{"compound": "wurtzite aluminum nitride", "space_group": "#186", "system": "vacancy-Zn pair (VN–ZnAl), charge +1, spin 1/2, about Cs symmetry, nucleus: Al with 4 N at 1.84 to 1.90 Å, 3.14 Å from the atom with the most spin", "method": "HSE06", "²⁷Al quadrupolar coupling constant [MHz]": -3.80, "electric field gradient asymmetry parameter": 0.37, "N↑ − N↓ in the atom's Voronoi cell [electrons]": 0.003, "PAW-sphere s spin population of the atom [electrons]": 0.001, "spin-up minus spin-down p occupation in the atom's PAW sphere [electrons]": -0.001}
{"compound": "α-alumina", "space_group": "#167", "system": "Ge-C pair (GeAl–CAl), charge -1, spin 1/2, about C3 symmetry, nucleus: Al with 6 O at 1.84 to 1.98 Å, 3.1 Å from the atom with the most spin, mean of 3 alike", "method": "DD-PBE0 on HSE06 geometries", "remark": "this charge is never the stable one", "²⁷Al quadrupolar coupling constant [MHz]": 3.95, "N↑ − N↓ in the atom's Voronoi cell [electrons]": 0.001}